Task: estimate the r2SCAN+rVV10 result for a surface W atom (bonded to H and 10 W; level with the adsorbate-free surface's top heavy atom; one of 2 alike) beside the adsorbed product of the step EtSH → SEt* + H* (EtSH dissociates at a bond to H) on clean W(110) (adsorption density 0.88 nm⁻²) (remark: the product may have lower forms).
Answer: tungsten–hydrogen bond length 1.92 angstrom, shortest W-W bond distance 2.68 angstrom and longest W–W bond length 3.16 angstrom